Crystal, Case, Method, Remark, "Core-level Al 2p3/2 binding energy (from the Fermi level, calibrated to one measured line) [eV]", Core-level Al 2p3/2 binding-energy shift (relative to the substrate's own line) [eV]
Al(111) (clean surface), "surface Al atom (bonded to 5 Al, and to C and Zn of the adsorbate; 0.6 Å above the adsorbate-free surface's top heavy atom) beside the adsorbed product of the step ZnEt* → Zn* + Et* (earlier: ZnEt2 dissociates at its bond to Et), adsorbed at a surface density of 0.91 × 10¹⁴ per cm²", PBEsol ΔSCF on r²SCAN+rVV10 geometries, "its lab check passed, but had no case like this; the product may have lower forms", 72.56, -0.09